According to PBE0, BaPbCrNbO6 (space group F-43m) has a largest on-site spin moment of 2.821 μB.

According to DFT (PBEsol), Gd2AuSn4 (space group P-4m2) (on the lattice of Gd2AuBi4) has a largest on-site spin moment of 6.790 μB.

According to DFT (PBE), LuMnPb4 (space group P2/m, no. 10) has a largest on-site spin moment of 3.550 μB.

According to DFT (PBE), hercynite (FeAl2O4) has a largest on-site spin moment of 3.480 μB.